Task: estimate the HSE06 hybrid DFT result for the (Zr_Al + Zr_Al) complex in w-aluminum nitride (charge -1, spin 1/2, about Cs symmetry, nucleus: Al with 4 N at 1.83 to 1.90 Å, 3.25 Å from the atom with the most spin, mean of 2 alike) (remark: the isotropic part lacks core polarization).
Answer: smallest-magnitude principal component of A(²⁷Al) 17.9 MHz, intermediate-magnitude principal value of the ²⁷Al hyperfine tensor 18.1 MHz and ²⁷Al principal hyperfine constant Aii (largest in magnitude) 21.5 MHz